DFT results

Compound & Method & Remark & E(substitutional Mg) − E(most stable Mg state there) [eV] & ΔE(Mg_Rh–V_Rh) vs. the lowest-energy Mg configuration there [eV] & Mg interstitial(cy) energy relative to the Mg ground-state configuration there [eV] \\
\hline
Mg grain-boundary diffusion in fcc Rh along the Σ5 (210)[001] symmetric tilt boundary & RPBE & the same calculation in r2SCAN missed its lab check & 0.00 & 0.51 & 0.99 \\